Simulation summary

Q: What does r2SCAN meta-GGA give for monoclinic Li2Ga2Se3Te (#5)?
A: The harmonic average of the effective mass of holes over crystal directions is 0.465 m₀.

Q: What does PBEsol+U give for Ti2Fe3P2 (R3m)?
A: The harmonic average of the effective mass of holes over crystal directions is 0.644 m₀.

Q: What does TASK give for monoclinic Sr6SeTe5 (#12)?
A: The harmonic average of the effective mass of holes over crystal directions is 0.440 m₀.

Q: What does GFN1-xTB (tight binding) give for WMoS2Se2 (P-6m2) (remark: doubtful: it relaxed to a cell whose proportions differ from the given one's by over 8%)?
A: The harmonic average of the effective mass of holes over crystal directions is 1.048 m₀, the Hill-averaged shear modulus GH is 29.80 GPa, the Young's modulus E in the Hill approximation is 75.44 GPa, the stiffness matrix element C11 is 166.5 GPa and the stiffness matrix element C12 is 31.84 GPa.